Simulation summary

RPBE//rev-vdW-DF2 gives H$_2$O* + F* → HF* + OH* on Mo(110) (10.7 F/nm² precoverage) (lateral cell area: 1.12 nm²) (remark: the layer has a lower arrangement that the search missed; the layer rearranges into a higher form than its reference, and a lower one may exist) a difference in gas-referenced transition-state energy between the covered and clean surfaces (covered − clean) of 0.14 eV.
rev-vdW-DF2 predicts that the reaction Ru(cymene)(chd)* → Ru(cyclo[CH2CHCHCHCHCH])(cymene)* + H* on Ru(0001) precovered with 3.8 NH per nm² (1.59 nm² cell, chd: 1,3-cyclohexadiene, cymene: p-cymene) (remark: this method missed its lab check on clean surfaces' barriers; it binds differently on the clean surface) has a difference in gas-referenced transition-state energy between the covered and clean surfaces (covered − clean) of 0.84 eV.